DFT results

transition-state theory on ωB97M-V//r2SCAN+rVV10 gives the reaction acetone → acetone* (bound by its C and its O) on amorphous HfO2 with 6.7 OH per 100 Å² of surface (1.19 nm² cell, gas at 10 Pa) (remark: r2SCAN+rVV10 missed its lab check on sticking probabilities; one patch of a glass that a learned potential made; the product can fall back, so it assumes a further step that takes 1 s; with estimated vibrations) a log10(r_net / s⁻¹) per site at 150 °C, competing reactions neglected of -8.5, a log10(r_net / s⁻¹) per site at 250 °C, competing reactions neglected of -9.7, a log10(r_net / s⁻¹) per site at 350 °C, competing reactions neglected of -10.6 and a log10(r_net / s⁻¹) per site at 450 °C, competing reactions neglected of -11.3.
transition-state theory on rev-vdW-DF2//r2SCAN+rVV10 gives the reaction C2F3O2* → C2F3O* + O* at a full inhibitor layer of CF3COOH (bound by CF3COOH → C2O2F3* + ½ H2; 5.6 per nm²) on bare TiN(100) (1.78 nm² cell) (remark: r2SCAN+rVV10 missed its lab check on layers' densities and losses; with estimated vibrations) a log10(k_f/s⁻¹) at 250 °C of -12.3.
transition-state theory on ωB97M-V//r2SCAN+rVV10 gives the reaction O-H* + Ru(acac)2(CO)2 → O-Ru(acac)(CO)2* + Hacac (Ru(acac)2(CO)2 = bis(acetylacetonato)dicarbonylruthenium) at a full inhibitor layer of acetic acid (bound by AcOH + OH* → C2H3O2* + H2O; 0.7 per nm²) on methylated a-SiO2 (SiOCH model) with 2.8 Si-CH3 and 1.4 OH per nm² (1.45 nm² cell, gas at 10 Pa) (remark: not checked against measurements; from a constrained structure, not a true saddle; one patch of a glass that a learned potential made; the slab may have a lower form; the top may be a constrained point on the way into the layer; with estimated vibrations) a log10 k_r (reverse reaction, k_r in s⁻¹) at 250 °C of 8.6 and a log10 of the reactive uptake coefficient at 250 °C of -16.2.
transition-state theory on r2SCAN+rVV10 gives the reaction MoO2Br2 → MoO2Br2* (between the inhibitors) at a full inhibitor layer of butanethiol (bound by BuSH → C4H9S* + ½ H2; 6.1 per nm²), less one molecule per cell, on bare W(110) (1.48 nm² cell, gas at 10 Pa) (remark: not checked against measurements; from a constrained structure, not a true saddle; other bonds change too; the adsorbed precursor is ionized, so this holds only at about one per cell; the inhibitors move aside, over an unknown barrier; the reference layer relaxed to a lower form; the top may be a constrained point on the way into the layer; with estimated vibrations) a log10(r_net / s⁻¹) per site at 250 °C, competing reactions neglected of 2.7, a log10(r_net / s⁻¹) per site at 400 °C, competing reactions neglected of 1.8 and a log10(r_net / s⁻¹) per site at 550 °C, competing reactions neglected of 1.3.